DFT results

| Formula | Space group | Method | Absorption cross section per particle volume (C_abs/V) for a small sphere immersed in water, 400 to 700 nm [μm²/μm³] | Absorption cross section per particle volume (C_abs/V) for a small sphere immersed in water, 700 to 1350 nm [μm²/μm³] |
|---|---|---|---|---|
| orthorhombic Ga9Pd2Yb3 | Immm | DFT (r2SCAN) | 12 | 4.3 |
| hexagonal Ga4Pd6Sr | P-6m2 | DFT (r2SCAN) | 19 | 5.1 |
| monoclinic CLa6P2Se3 | C2/m | r2SCAN+rVV10 | 8.5 | 15 |
| hexagonal Al3Ni2Tm | P6/mmm | DFT (r2SCAN) | 20 | 6.3 |
| La4RuPt2 | Pbam | DFT (r2SCAN) | 16 | 6.5 |
| Sc3Ru | Pnma | DFT (r2SCAN) | 14 | 5.5 |
| rhombohedral Ir9La2Sr | R-3m | DFT (r2SCAN) | 11 | 3.5 |
| rhombohedral GaPd3Sc4 | R-3m | DFT (r2SCAN) | 26 | 8.2 |